DFT results

Q: What does ωB97M-V/C-PCM//B3LYP-D4 give for Si–O bond cleavage in Si(OCH<sub>3</sub>)<sub>2</sub>(CH<sub>2</sub>CH<sub>2</sub>CH<sub>3</sub>)-OCH<sub>3</sub> via acid hydrolysis with H<sub>3</sub>O⁺ in water (3 extra explicit H2O, [etchant] = 1 M, associative pathway) (remark: this method missed its lab check; probably too high, as the hydronium must stay beside the bond)?
A: The ΔG of the reactant complex vs. separated reactants (25 °C) is 23.0 kJ mol⁻¹, the Gibbs free energy of the first transition state (Si-O bond formation) relative to the separated reactants at 25 °C is 82.7 kJ mol⁻¹, the ΔG of the adduct intermediate with respect to the separate reactants at 25 °C is 68.9 kJ mol⁻¹, the G(TS2) − G(separated reactants) for Si–O bond breaking with H transfer at 25 °C is 72.2 kJ mol⁻¹ and the free energy of the product complex with respect to the isolated reactants at 25 °C is 26.5 kJ mol⁻¹.

Q: What does LC-ωPBE-D3(BJ)/SMD//B3LYP-D4 give for aqueous Si-Ge scission with H<sub>2</sub>F<sub>3</sub>⁻ as the etching species (Si(GeH<sub>3</sub>)(OH)<sub>2</sub>-GeH<sub>3</sub> cluster for SiGe) (3 extra explicit H2O, [etchant] = 1 M, associative pathway) (remark: this method missed its lab check)?
A: The ΔG of the reactant complex vs. separated reactants (25 °C) is 16.2 kJ mol⁻¹, the ΔG‡(TS1) vs. separated reactants (Si–F formation + H transfer, 25 °C) is 51.7 kJ mol⁻¹, the G(first intermediate, adduct) − G(separated reactants) at 25 °C is 29.8 kJ mol⁻¹, the free energy at 25 °C of the second activated complex (2 hydrogen transfers) relative to the sum of the individual reactant free energies is 42.4 kJ mol⁻¹, the second-intermediate free energy referenced to the free reactants (adduct, 25 °C) is 40.1 kJ mol⁻¹ and the relative Gibbs energy of TS3 (Si-Ge scission, 25 °C, separated reactants = 0) is 58.7 kJ mol⁻¹.

Task: estimate the r²SCAN-D4/SMD//B3LYP-D4 result for the aqueous cleavage of the Ti-N bond of Ti(OOH)(OH)2-NHTi(OH)3 (a cluster model of titanium nitride in peroxide) by H2O2 (keeping its O-O bond) (3 additional explicit H₂O, etchant at 1 mol L⁻¹, path starting with binding of the new group at the metal center) (remark: this method missed its lab check; includes the metal's uptake of water; the metal may hold too few waters; forms with a further bridge, which can be much lower, were left out).
Answer: ΔG of the reactant complex vs. separated reactants (25 °C) 1.9 kJ mol⁻¹, Gibbs free energy of the first transition state (Ti-O bond formation) relative to the separated reactants at 25 °C 13.8 kJ mol⁻¹, ΔG of the intermediate vs. separated reactants (bond intact, new ligand other than H2O on the metal, 25 °C) -3.0 kJ mol⁻¹, G<sub>rel</sub>(TS2) at 25 °C (Ti–N bond rupture, isolated reactants = 0) 58.4 kJ mol⁻¹ and free energy of the product complex with respect to the isolated reactants at 25 °C -75.1 kJ mol⁻¹

Task: estimate the PBE0-D3(BJ)/SMD//B3LYP-D4 result for the aqueous cleavage of the Si-Br bond of SiH3-Br by OH⁻ (3 further explicit waters, etchant at 1 mol/L, direct path with no adduct) (remark: this method missed its lab check).
Answer: ΔG of the reactant complex vs. separated reactants (25 °C) 31.4 kJ mol⁻¹ and free energy of the product complex with respect to the isolated reactants at 25 °C -102.1 kJ mol⁻¹